DFT results

Compound, Case, Functional, Remark, Log10 of the uptake rate on bare Si over that on dried SiO2 (400 °C), Log10 of the uptake rate on bare Si over that on dried SiO2 (500 °C)
"bare Si(100), with buckled dimers (p(2×2)) versus dried amorphous SiO2, with strained, exposed Si and 1.4 free OH per nm²", "initial uptake of AsH3 with no inhibitor, precursor pressure at the surface 10 Pa", transition-state theory on HSE06-D3(BJ)//r2SCAN+rVV10 (no better than guessing on published processes), "r2SCAN+rVV10 missed its lab check on sticking probabilities; first steps on ideal surfaces, not a film's selectivity; one patch of a glass that a learned potential made; the slab has a lower form; this approach missed its lab check on selectivity", 7.7, 6.6